Calculated properties

crystal, case, method, bond length from Zr to F [Å], shortest bond length from Zr to water [Å], longest bond length from Zr to water [Å]
aqueous-phase [ZrF₄(H₂O)₄], "snub disphenoid, spin singlet", B3LYP-D4/C-PCM with no outer waters, 2.012, 2.397, 2.427